At the transition-state theory on rev-vdW-DF2//r2SCAN+rVV10 level, RuO4 adsorbed on a full inhibitor layer of aniline (bound by aniline → C6H6N* + ½ H2; 1.9 per nm²) on bare Ru(0001) (1.57 nm² cell, gas at 10 Pa) (remark: not checked against measurements; with estimated vibrations) shows a log10(equilibrium coverage) of the molecularly adsorbed species at 250 °C, as a fraction of sites and with reactions neglected of 0.0. According to transition-state theory on optB88-vdW//r2SCAN+rVV10, acetylacetone (enol) adsorbed on clean (110) facet of W (1.13 nm² cell, gas at 10 Pa) (remark: not checked against measurements) has a log10(equilibrium coverage) of the molecularly adsorbed species at 250 °C, as a fraction of sites and with reactions neglected of 0.0. According to transition-state theory on HSE06-D3(BJ)//r2SCAN+rVV10, tricarbonyl(trimethylenemethane)ruthenium adsorbed on a full inhibitor layer of benzoic acid (bound by PhCOOH + OH* → C7H5O2* + H2O; 0.7 per nm²) on methylated amorphous SiO2 with 2.8 × 10¹⁴ Si-CH3/cm² and 1.4 × 10¹⁴ OH/cm² (SiOCH model) (1.45 nm² cell, gas at 10 Pa) (remark: not checked against measurements; one patch of a glass that a learned potential made; the slab may have a lower form; with estimated vibrations) has a log10(equilibrium coverage) of the molecularly adsorbed species at 250 °C, as a fraction of sites and with reactions neglected of -7.9. At the transition-state theory on rev-vdW-DF2//r2SCAN+rVV10 level, MoO2Cl2 adsorbed on a full inhibitor layer of hexanethiol (bound by HexSH + OH* → C6H13S* + H2O; 4.5 per nm²), less one molecule per cell, on amorphous Al2O3 with 7.2 OH per nm² (1.11 nm² cell, gas at 10 Pa) (remark: not checked against measurements; one patch of a glass that a learned potential made; the slab has a lower form; with estimated vibrations) shows a log10(equilibrium coverage) of the molecularly adsorbed species at 400 °C, as a fraction of sites and with reactions neglected of -10.4. At the transition-state theory on HSE06-D3(BJ)//r2SCAN+rVV10 level, HfI4 adsorbed on a full inhibitor layer of acetic acid (bound by AcOH + NH2* → C2H3O2* + NH3; 4.3 per nm²), less one molecule per cell, on amorphous Si3N4 with 4.3 NH2 and 4.3 NH per 100 Å² of surface (1.16 nm² cell, gas at 10 Pa) (remark: not checked against measurements; one patch of a glass that a learned potential made; the slab has a lower form; with estimated vibrations) shows a log10(equilibrium coverage) of the molecularly adsorbed species at 250 °C, as a fraction of sites and with reactions neglected of 0.0. According to transition-state theory on ωB97M-V//r2SCAN+rVV10, H2O adsorbed on a full inhibitor layer of 3-hexyne (bound by hexyne + H* → C6H11*; 2.5 per nm²) on amorphous HfO2 with 6.7 OH per nm² (1.19 nm² cell, gas at 10 Pa) (remark: r2SCAN+rVV10 missed its lab check on layers' densities and losses; one patch of a glass that a learned potential made) has a log10(equilibrium coverage) of the molecularly adsorbed species at 250 °C, as a fraction of sites and with reactions neglected of -3.0.